Simulation summary

With r2SCAN ΔSCF on r2SCAN+rVV10 geometries, we obtain for a C atom (bonded to O and Co, and to N of the surface; one of 2 alike) of intact adsorbed dicobalt hexacarbonyl tert-butylacetylene on bare β-Si3N4(0001) (coverage 0.67 per nm²) (remark: not checked against measurements; the surface is metastable, as it has a lower form; partly dissociated, with a bond stretched by over 18%; at best metastable, as a reacted form is lower; a bond of the surface opens) an initial-state part of the C 1s shift (relative to C bonded to O and Co in gaseous CCTBA, a mean over 6 such atoms) of 0.82 eV.